Calculated properties

compound	symmetry	method	result
rhombohedral CaFe2Ti2(PO4)6	R3	r2SCAN+U	rms displacement along one axis at 0 K (Ca) 0.060 Å; rms displacement along one axis at 0 K (Fe) 0.039 Å; rms displacement along one axis at 0 K (Ti) 0.039 Å; rms displacement along one axis at 0 K (P) 0.040 Å; rms displacement along one axis at 0 K (O) 0.060 Å
monoclinic La2P3N7	C2/c	r²SCAN	rms displacement along one axis at 0 K (La) 0.031 Å; rms displacement along one axis at 0 K (P) 0.037 Å; rms displacement along one axis at 0 K (N) 0.052 Å
tetragonal BaMnBiF	P4/nmm	r2SCAN+rVV10	rms displacement along one axis at 0 K (Ba) 0.039 Å; rms displacement along one axis at 0 K (Mn) 0.049 Å; rms displacement along one axis at 0 K (Bi) 0.035 Å; rms displacement along one axis at 0 K (F) 0.067 Å
tetragonal Sm2ReO5	P4/n	r²SCAN	rms displacement along one axis at 0 K (Sm) 0.031 Å; rms displacement along one axis at 0 K (Re) 0.026 Å; rms displacement along one axis at 0 K (O) 0.055 Å
monoclinic Mg2V3O8	C2/m	r2SCAN+U	rms displacement along one axis at 0 K (Mg) 0.053 Å; rms displacement along one axis at 0 K (V) 0.039 Å; rms displacement along one axis at 0 K (O) 0.054 Å
TaS4	C2/c	r2SCAN+rVV10	rms displacement along one axis at 0 K (Ta) 0.033 Å; rms displacement along one axis at 0 K (S) 0.054 Å
monoclinic RbHf2Br9	P2/c	r2SCAN+rVV10	rms displacement along one axis at 0 K (Rb) 0.069 Å; rms displacement along one axis at 0 K (Hf) 0.038 Å; rms displacement along one axis at 0 K (Br) 0.054 Å
orthorhombic TlMoO2(PO4)	Fddd	r²SCAN	rms displacement along one axis at 0 K (Tl) 0.049 Å; rms displacement along one axis at 0 K (Mo) 0.036 Å; rms displacement along one axis at 0 K (P) 0.040 Å; rms displacement along one axis at 0 K (O) 0.064 Å